Computed values

When Ba3SiS5 [I4/mcm] is calculated with r2SCAN+rVV10, the mean atoms-in-molecules (AIM) basin volume for Ba is 26.2 Å3, the mean atoms-in-molecules (AIM) basin volume for Si is 5.3 Å3 and the mean atoms-in-molecules (AIM) basin volume for S is 31.0 Å3.